Computed values

Crystal  Space group  System  Functional  Average volume per atom [Å³/atom]
LaFClI  #160  (0001) in-plane biaxial strain of +0.75%  HSE06+D3  28.6